When the GaScN₂ (112̄0) surface (P3m1) (film 5.0 angstroms in thickness) is calculated with PET-OMat-S (machine-learned potential), the surface energy γ is 1.41 J m⁻².
When the Bi₂O₂Se (1 0 1) surface (I4/mmm) (film 3.7 angstroms in thickness) is calculated with SevenNet-0 (machine-learned potential), the surface energy γ is 0.33 J m⁻².
We ran Stillinger-Weber (force field) on the zinc blende ZnSe (1 1 0) surface (film 10.1 angstroms in thickness) and found that its surface energy γ is 0.95 J m⁻². As measured, the (110) surface of ZnSe (F-43m) has a surface energy of 0.6 J/m² ((110) face, fracture energy, fracture experiments).
When the hcp Mg (0001) surface (P6₃/mmc) (film 20.6 angstroms in thickness) is calculated with PBE (remark: doubtful: it includes the strain energy of another functional's geometry), the surface energy γ is 0.56 J m⁻². In the lab, Mg (P63/mmc) shows a mean surface energy of 0.79 J/m².
When the MoHfAs₄ (0 1 0) surface (Cm) (film 8.4 angstroms in thickness) is calculated with PET-OMAD-S (machine-learned potential), the surface energy γ is 1.56 J m⁻².
We ran CHGNet 0.3.0 (machine-learned potential) on the In₃P₂Sb (0 1 0) surface (Imm2) (film 12.9 angstroms in thickness) and found that its surface energy γ is 0.21 J m⁻².
We ran PBEsol on the (11-20) surface of Ga3AsSb2 (P3m1) (8.6 Å film) (remark: doubtful: it includes the strain energy of another functional's geometry) and found that its surface energy γ is 0.57 J m⁻².
We ran PBE on the CoSe (112̄0) surface (P6₃/mmc) (film 7.1 angstroms in thickness) (remark: doubtful: it includes the strain energy of another functional's geometry) and found that its surface energy γ is -0.18 J m⁻².
When the Al₂PSb (112̄0) surface (R3m) (film 16.6 angstroms in thickness) is calculated with PBE+D3 (remark: doubtful: it includes the strain energy of another functional's geometry), the surface energy γ is 0.69 J m⁻².
We ran PBEsol on the AlY₂InN₄ (112̄0) surface (P3m1) (film 3.6 angstroms in thickness) and found that its surface energy γ is 1.10 J m⁻².
When the CaF2-type Ga₂Pt (1 1 0) surface (film 6.3 angstroms in thickness) is calculated with PBE (remark: doubtful: it includes the strain energy of another functional's geometry), the surface energy γ is 0.97 J m⁻².
We ran PBE+rVV10L on the Sn₈CuAu (0 1 0) surface (C222) (film 5.9 angstroms in thickness) (remark: doubtful: it includes the strain energy of another functional's geometry) and found that its surface energy γ is 0.45 J m⁻².
When the Ag₂Ni₅ (1 0 0) surface (C2/m) (film 15.3 angstroms in thickness) is calculated with EAM (force field), the surface energy γ is 1.51 J m⁻².
When the L21 AlFe₂Cr (1 1 0) surface (film 7.9 angstroms in thickness) is calculated with PBE (remark: doubtful: it includes the strain energy of another functional's geometry), the surface energy γ is 2.42 J m⁻².
When the β-Sn (1 1 0) surface (film 6.3 angstroms in thickness) is calculated with PBE, the surface energy γ is 0.58 J m⁻². When Sn (I41/amd) is measured, the mean surface energy is 0.685 J/m² (at the melting point).
We ran vdW-DF-cx on the (11-20) surface of Al4P2S3 (P-6m2) (15.1 Å film) (remark: doubtful: it includes the strain energy of another functional's geometry) and found that its surface energy γ is 0.85 J m⁻².